Computed values

| Formula | Symmetry | Method | Average volume per atom [Å^3/atom] |
|---|---|---|---|
| NaLiCdO2 | C2/m, #12 | r2SCAN meta-GGA | 11.6 |
| Y3Ga9Al2 | Immm, #71 | r2SCAN meta-GGA | 18.8 |